First-principles data

We ran HSE on a Mg atom occupying a Si lattice site in Hf2Si (space group I4/mcm) (1/8 substitution) and found that its substitution energy is 3.76 eV.
When Ag substituting for Pb in a sheet of PbFAt (1 in 8) is calculated with r²SCAN, the substitution energy is 2.17 eV.
When Zr substituting for Hf in ScHfP2 (space group I41/amd) (1 in 8) is calculated with r²SCAN+SOC, the substitution energy is -0.27 eV.
When a S atom occupying a Se lattice site in BiBa4Se2 (space group I4_1/amd) (1/8 substitution) is calculated with HSE, the substitution energy is 0.01 eV.
When V substituting for Ta (site 3 of 3) in Ta5Mo4 (space group P-3m1) (1 in 20) is calculated with PET-OMat-S (machine-learned potential), the substitution energy is 0.22 eV.
We ran r²SCAN on a Mg atom occupying a Ga lattice site (next to 3 As and 1 P) in AlGa2PAs2 (space group C2) (1/12 substitution) and found that its substitution energy is 0.65 eV.
We ran r²SCAN on a Cu atom occupying a Zn lattice site in GaZn2Ag (space group P4/mmm) (1/16 substitution) (remark: doubtful) and found that its substitution energy is -0.19 eV.
We ran HSE on an Ir atom occupying a vanadium lattice site in V2Mg3O8 (space group Cmce) (1/4 substitution) and found that its substitution energy is 9.06 eV.
When a Zr atom occupying a Hf lattice site in HfTe3 (space group P2_1/m) (1/8 substitution) is calculated with PET-OMAD-S (machine-learned potential) (remark: doubtful: it includes the strain energy of another functional's geometry), the substitution energy is -0.36 eV.
We ran LDA on a C atom occupying a N lattice site in NiCaN (space group P4_2/mmc) (1/8 substitution) (remark: doubtful: it includes the strain energy of another functional's geometry) and found that its substitution energy is 2.78 eV.
When a Pt atom occupying a Mo lattice site in A15 SnMo3 (space group Pm-3n) (1/24 substitution) is calculated with r²SCAN+D3(BJ)-ATM+SOC, the substitution energy is 0.74 eV.
We ran vdW-DF on Rh substituting for Ni in Ni2GeO4 (space group Fd-3m) (1 in 8) (remark: doubtful: it includes the strain energy of another functional's geometry) and found that its substitution energy is 1.68 eV.
When Sr substituting for K (site 1 of 2) in K3LaBr6 (space group R-3) (1 in 12) is calculated with MACE-MPA-0+D3(BJ) (machine-learned potential), the substitution energy is -0.54 eV.
We ran BEEF-vdW on an As atom occupying a Se lattice site (site 3 of 4) in ZnCd5S2Se4 (space group Cm) (1/12 substitution) (remark: doubtful: it includes the strain energy of another functional's geometry) and found that its substitution energy is 2.06 eV.
When a Si atom occupying a Ge lattice site (8-fold site) in Ca5Ge3O (space group Fmmm) (1/12 substitution) is calculated with LDA (remark: doubtful: it includes the strain energy of another functional's geometry), the substitution energy is 0.55 eV.
We ran HSE on a Sn atom occupying an Al lattice site (5-fold site) in Al6AuBa (space group P4/mmm) (1/24 substitution) and found that its substitution energy is -0.14 eV.